First-principles data

Formula & Case & Functional & Shortest C–Mo distance between the molecule and the surface (C in the molecule, Mo in the surface) [Å] & Shortest N–Mo distance between the molecule and the surface (N in the molecule, Mo in the surface) [Å] & Adsorption-induced strain of the molecule's most stretched C–C bond [%] & q$_{Bader}$ of the adsorbed molecule [e] \\
\hline
bare Mo(110) & aniline adsorbed, 1.12 nm² cell & r²SCAN+rVV10 & 2.20 & 2.30 & 5 & -0.97 \\